Calculated properties

r²SCAN+rVV10 gives layered hexagonal (held flat) GaN with Li on 4.17% of the cation sites and Si on 8.33% of the cation sites (stress-free, one quasi-random Ga42Si4Li2N48 cell) (remark: not checked against measurements) an energy referenced to the wurtzite polymorph of 468.3 meV per formula unit.

DFT-r2SCAN predicts that a Ga atom (bonded to 5 O; 3.02 Å from the defect) at an O vacancy holding two H (charge 0; as two H on metals; the missing O was bonded to 3 In and 1 Zn; nearest metals Zn at 2.3 Å, In at 2.3 Å, In at 2.4 Å, In at 2.5 Å and In at 3.0 Å) in a-In–Ga–Zn–O with cation ratio In:Ga:Zn = 1:3:6 (remark: such values missed their lab check; a learned potential made the glass) has a ⁷¹Ga quadrupolar coupling constant C_Q of -18.6 MHz and an EFG asymmetry parameter η of 0.78.

DFT-HSE06 predicts that a Rh atom occupying a Ti lattice site (Rh_Ti) in antiferrodistortive SrTiO3 (charge +1, spin 1, about C1 symmetry, nucleus: Rh with 6 O at 1.86 to 1.99 Å, part of the defect and with the most spin) (remark: some of the distortion may be the host's own) has a net spin within the atom's Voronoi cell of 1.146 electrons, a s contribution to the site's PAW-sphere spin magnetisation of 0.004 electrons, a d contribution to the site's PAW-sphere spin magnetisation of 1.146 electrons and an atomic f spin population ρ_f (PAW sphere) of -0.001 electrons.

r²SCAN on r²SCAN+rVV10 geometries predicts that one Ne atom in amorphous InGaZnO4 (at one cell's bottleneck, in a ring of 1 Ga, 1 In, 2 Zn and 4 O atoms, centred 1.48 Å from the nearest atom of the undisturbed glass, closest contact Ne to O 2.21 Å) (remark: not checked against measurements; a learned potential made the glass; bonds of the glass change) has an energy barrier for permeation from the gas phase to the highest saddle point on the most favourable path through the glass of 2.54 eV and an E_TS − E_min for diffusion (TS: highest point of the easiest path through the glass, min: lowest-energy site) of 2.38 eV.

DD-r²SCAN predicts that an As atom occupying a Zr lattice site (As_Zr) in monoclinic ZrO2 [P21/c] (spin state with total moment 0 μB for defect charge +1 and 1 μB for defect charge 0) (remark: one charge is never the lowest (negative U)) has a generalized coordinate change ΔQ, charge states +1/0 of 5.16 amu^½ Å and a maximum ionic displacement between the +1 and 0 charge states of 0.62 Å.

PBEsol ΔSCF on r²SCAN+rVV10 geometries gives a surface W atom (bonded to 10 W, and to Ga and C of the adsorbate; 0.1 Å above the adsorbate-free surface's top heavy atom) beside the adsorbed product of the step GaMe3 → GaMe2* + Me* on adsorbate-free W(110) (areal coverage of 0.88 per square nanometer) (remark: its lab check passed, but had no case like this; the product may have lower forms) a binding energy of the W 4f7/2 photoemission line (zero at the Fermi level, calibrated using one measured line) of 31.33 eV and a ΔE_B(W 4f7/2) relative to the substrate line of -0.06 eV.

optB88-vdW//rev-vdW-DF2 gives the reaction CH3C* → CH3* + C* on Al/Ru-terminated RuAl(110) (remark: the same calculation in rev-vdW-DF2 missed its lab check) an activation energy from the adsorbed reactant of 1.67 eV.

PBE0-D3(BJ)/SMD//B3LYP-D4 with 12 explicit outer waters predicts that the solution-phase reaction [Ge(OH)5]⁻ + C2H5NO2 ⇌ [Ge(C2H3NO2)(OH)3]⁻ + 2 H2O in water (ligand, in any protonation state: acetohydroxamate) (remark: not checked against measurements, and ωB97M-V/SMD's mean absolute error on binding constants is 2.5 log units) has a log K at 25 °C of 5.8.

DFT-HSE06 gives Lu on Hf's site next to Zr on Hf's site in monoclinic HfO2 [P21/c] (charge +1, spin 1, about C1 symmetry, nucleus: O with 2 Hf at 2.11 to 2.27 Å and 1 Lu at 2.25 Å, with the most spin) a ¹⁷O HFC principal value A_ii (lowest in magnitude) of 34.4 MHz, a ¹⁷O HFC principal value A_ii (second largest in magnitude) of 37.1 MHz, a principal component of A(¹⁷O) with the largest absolute value of -141 MHz and a core contribution to the ¹⁷O Fermi contact term of 51.0 MHz.

LDA on r²SCAN+rVV10 geometries predicts that (0001)-oriented wurtzite Al0.67Sc0.33N between shorted (110)-oriented molybdenum electrodes (8 cation planes thick, ordered alloy with zigzag chains of the rarer cation, bcc Mo strained to fit the film, abrupt single-domain model, with 1/3 N removed for each outermost cation at its top interface, polarized toward the top interface) (remark: the same calculation in HSE06 missed its lab check) has a Schottky barrier for electrons Φ_Bn (P away from the contact) of 0.81 eV, an n-type SBH (polarization into the interface) of 0.74 eV, a depth of the valence-band maximum below the electrode Fermi level (P away from the interface) of 1.96 eV and a hole Schottky barrier height with polarization pointing toward the interface of 2.03 eV.

ωB97X-D3(BJ) gives the ligand-exchange pathway from RhCl3 + In(CH3)3 to Rh(CH3)Cl2 + In(CH3)2Cl in the gas phase a length of the newly formed Rh–C bond in the first product of 2.01 Å, a Rh–C Mayer bond order in the first product (new bond) of 1.04, a Hirshfeld atomic charge of rhodium in product 1 of 0.47 e, a d(In–Cl) of the new bond in the second product of 2.36 Å, a Mayer bond order between the newly bonded In and Cl atoms in the second product of 0.92 and a Hirshfeld charge on In in the second product of 0.62 e.

harmonic transition-state theory on optB88-vdW//rev-vdW-DF2 gives MoCl5* dissociation to MoCl4* + Cl* on NH/Mo(321) with 10.8 NH species/nm² (slab cell with a surface area of 1.11 nm²) (remark: the same calculation in rev-vdW-DF2 missed its lab check on clean surfaces' barriers; the saddle has no imaginary mode on a rigid slab; the layer rearranges into a higher form than its reference, and a lower one may exist; may be too fast, as any rise to the separated fragments isn't counted) a log10(s_r) at 300 °C, with s_r the reactive sticking coefficient without blocking by the layer of 0.0.

LAK on r²SCAN geometries predicts that an O atom (bonded to 1 In, 1 Ga and 1 Zn; 2.76 Å from the defect) at an O vacancy holding one H (charge -1; as H on metal; the missing O was bonded to 1 In, 1 Ga and 1 Zn; nearest metals Zn at 1.5 Å, Ga at 1.8 Å, In at 2.0 Å, Ga at 2.7 Å and Zn at 3.5 Å) in a-In–Ga–Zn–O with cation ratio In:Ga:Zn = 2:1:1 (remark: such values missed their lab check; a learned potential made the glass; the structure isn't a minimum in HSE06; it may ionize in a larger cell; metals trap two of the electrons, and in HSE06 such forms are almost never as stable as charge +1) has a C_Q (e²qQ/h) of ¹⁷O of 3.64 MHz.

HISS predicts that interstitial O near the interface of orthorhombic Hf0.5Zr0.5O2(100) on amorphous Al2O3 (4.1 Å into the amorphous Al2O3 from interface 1, bonded to 3 Al at charge 0, bonded to 3 Al at charge -2, Fermi level at the VBM of orthorhombic Hf0.5Zr0.5O2, against O2 molecules) (remark: one site in one model; not checked against measurements) has an E^f (q = -2) of 6.55 eV.

DFT-PBEsol gives the band of the O-H stretch of weakly hydrogen-bonded OH bonded to Si (the higher in wavenumber of 2 such; 2 modes per cell) at the reacting site before the step O-SiMe3* + ZrCl4 → O-ZrCl3* + SiMe3Cl (earlier: SiMe3(NMe2) binds at O-H and loses NMe2 as HNMe2) on SiO2(101) (α-cristobalite, 4.9 single silanols/nm²) (1.6 nm² per periodic cell) (remark: such values missed their lab check in r2SCAN+rVV10) an intensity-weighted band center in the harmonic approximation of 3574 cm-1.

rev-vdW-DF2 gives the reaction Ru(hfac)2(CO)2* → Ru(hfac)(CO)2* + hfac* on Ru(0001) (hfac: hexafluoroacetylacetonate) (remark: this method missed its lab check; the saddle is mainly another motion than the bond's breaking) an activation energy from the adsorbed reactant of 1.09 eV and an apparent activation energy relative to the gas-phase reactant of -2.26 eV.

DFT-r2SCAN gives one nitrogen atom introduced into the amorphous Ti35Si22N43 structure (mean across simulation boxes, uncorrected for zero-point motion) (remark: not checked against measurements; a most stable site has a host atom moved to another place, and a lower one may have been missed; a learned potential made the glass) an incorporation energy per atom at the most stable site (N2 gas reference) of -2.07 eV.

HSE06 on r²SCAN geometries predicts that an O atom (bonded to 1 In, 1 Ga and 1 Zn; 3.07 Å from the defect) at an O vacancy (charge 0; the missing O was bonded to 2 In and 1 Ga; nearest metals In at 1.6 Å, Ga at 1.7 Å, In at 2.2 Å, In at 3.1 Å and Zn at 3.5 Å) in a-In–Ga–Zn–O with cation ratio In:Ga:Zn = 3:1:1 (remark: such values missed their lab check; a learned potential made the glass; the sign means little, as η is near 1) has a C_Q (e²qQ/h) of ¹⁷O of 4.30 MHz.

HSE06 band edges on the r²SCAN+rVV10 line-up predicts that a shorted capacitor of polar (Pca21) Hf0.5Zr0.5O2 (001) between RuAl(110) electrodes (8 cation planes thick, ordered alloy, CsCl-type RuAl strained to fit the film, abrupt single-domain model, polarization counted from cubic fluorite, with 1 O added for each outermost cation at its top interface, polarized toward the top interface) (remark: this method missed its lab check) has a Schottky barrier for electrons Φ_Bn (P away from the contact) of 2.04 eV, an n-type SBH (polarization into the interface) of 1.95 eV, a depth of the valence-band maximum below the electrode Fermi level (P away from the interface) of 3.73 eV and a hole Schottky barrier height with polarization pointing toward the interface of 3.82 eV.

ωB97M-V/SMD//B3LYP-D4 with 12 explicit outer waters predicts that the aqueous reaction [WO3(OH)]⁻ + C3H6O3 → [WO2(C3H4O3)(OH)(H2O)]⁻ (ligand, in any protonation state: L-lactate) (remark: not checked against measurements, and ωB97M-V/SMD's mean absolute error on binding constants is 2.5 log units) has a log K at 25 °C of 10.2 and a ΔG°_rxn(25 °C) of -58.5 kJ mol⁻¹.

DFT-HSE06 gives a Si–C defect pair (Si_C–C_i) in cubic diamond (C) (ground-state configuration in each charge state) a lowest eigenvalue of the elastic dipole tensor in charge state -2, with the Fermi level at the VBM (positive for lattice expansion) of 29.5 eV, an elastic dipole tensor, middle principal component, q = -2, E_F at VBM, positive if the defect expands the lattice of 40.3 eV and a maximum principal elastic dipole, charge -2, E_F − E_VBM = 0 (positive for expansion) of 98.2 eV.

LDA on PBEsol geometries predicts that rhenium atoms randomly occupying copper lattice sites in Cu [Fm-3m] (12.0 for every 100 atomic sites of the perfect crystal) has an electronic density of states at the Fermi energy, N(E_F) of 0.48 states/(eV atom).

r²SCAN ΔSCF on r²SCAN+rVV10 geometries gives a surface Si atom (bonded to 4 Ni and Si, and to Ge of the adsorbate; level with the adsorbate-free surface's top heavy atom) beside intact adsorbed GeCl4 on NiSi(010) (clean surface, Pnma indexing, b = shortest axis) (areal coverage of 0.89 per square nanometer) (remark: its lab check passed, but had no case like this; the thin slab distorts; the surface is metastable, as it has a lower form; partly dissociated, with a bond stretched by over 18%; at best metastable, as a reacted form is lower) a binding energy of the Si 2p3/2 photoemission line (zero at the Fermi level, calibrated using one measured line) of 99.42 eV, a ΔE_B(Si 2p3/2) relative to the substrate line of -0.14 eV, a Si 2p3/2 XPS shift due to initial-state effects, measured from the substrate's own peak of -0.10 eV and a final-state contribution to the Si 2p3/2 core-level shift relative to the substrate peak of -0.04 eV.

RPBE predicts that Zn diffusion along the Σ11 (113)[1-10] symmetric tilt grain boundary in fcc Rh (remark: the same calculation in r2SCAN missed its lab check) has an energy barrier for migration along [1-10] of the pair formed by Zn on a Rh site and a Rh vacancy of 0.87 eV and an energy barrier for migration along [33-2] of the pair formed by Zn on a Rh site and a Rh vacancy of 1.63 eV.